DFT results

Task: estimate the r2SCAN+rVV10 result for Sr(PF6)2 (strontium hexafluorophosphate) in P-4m2, no. 115.
Answer: 3p orbital population per P atom (occupied states) 0.8, P 3p-band center vs. VBM (occupied states) -5.26 eV, 2p orbital population per F atom (occupied states) 5.5 and F 2p-band center vs. VBM (occupied states) -2.22 eV